{"formula": "KCNS", "sg": "Pbcm", "xc": "SCAN", "remark": "doubtful: the result may have an error that comes from the set-up or the analysis", "average electron effective mass [m_0]": 0.94}
{"formula": "Sc6YGaN8", "sg": "C2", "xc": "DFT-LDA", "remark": "doubtful: the gap is so narrow that the bands may be inverted", "average electron effective mass [m_0]": 0.22}